Computed values

Calculations on Al4B6O15 (R3) with DFT (r2SCAN) yield a bulk modulus of 113 GPa. With DFT (r2SCAN), we obtain for Na5Al(PO4)2F2 (P-3) a bulk modulus of 75 GPa. Calculations on Ca2Y6SbSe7 (Fm-3m) with DFT (r2SCAN) yield a bulk modulus of 73 GPa. Calculations on GaGeO3 (P-31m) with DFT (r2SCAN) yield a bulk modulus of 139 GPa. With r2SCAN+U, we obtain for NaCuO2 (C2/m) a bulk modulus of 73 GPa. With DFT (r2SCAN), we obtain for Al3(As4O6)(AsO4)3 (P-43n) a bulk modulus of 57 GPa. Calculations on Hf4CN3 (Cmmm) with DFT (r2SCAN) yield a bulk modulus of 272 GPa. With r2SCAN+rVV10, we obtain for Mg2HgTe3 (P3m1) a bulk modulus of 40 GPa. Calculations on TlAgZn2As2Se4S2 (I222) with DFT (r2SCAN) yield a bulk modulus of 33 GPa. With DFT (r2SCAN), we obtain for Sc12Hf4N15 (Im-3m) a bulk modulus of 220 GPa. With DFT (r2SCAN), we obtain for MgHf3N4 (P63/mmc) a bulk modulus of 231 GPa. Calculations on LiFeF4 (P21/c) with r2SCAN+U yield a bulk modulus of 65 GPa. With DFT (r2SCAN), we obtain for Ti5ON4 (P63/mmc) a bulk modulus of 279 GPa. Calculations on CuNb2O6 (I222) with DFT (r2SCAN) yield a bulk modulus of 170 GPa. With DFT (r2SCAN), we obtain for MgSi3C2N2 (Pmn21) a bulk modulus of 211 GPa. Calculations on YIrGe (Pnma) with DFT (r2SCAN) yield a bulk modulus of 145 GPa.